Simulation summary

Compound, Case, Method, Remark, "Reaction energy for filling the oxygen vacancy with ½Cl2 (charge state 0 → +1, Fermi level at the CBM, negative if favorable) [eV]", "Reaction energy for filling the oxygen vacancy with ½Cl2 (charge state +2 → +1, Fermi level at the CBM, negative if favorable) [eV]"
O-site Cl dopant in a-InGaZnO4, "at an O site originally bonded to Ga at 1.93 Å, Zn at 1.95 Å, Ga at 1.97 Å", HSE06 (relaxed in HSE06), a learned potential made the glass; not checked against measurements; one site in one model, -2.50, -1.42